Calculated properties

Calculations on AuCs<sub>2</sub>F<sub>6</sub>Ni (Fm-3m) with PBEsol yield a largest local magnetic moment (spin contribution) of 1.072 μB.
Calculations on Hf<sub>6</sub>Mo<sub>4</sub>NiZr<sub>3</sub> (P6<sub>3</sub>/mmc) with PBE yield a largest local magnetic moment (spin contribution) of 0.000 μB.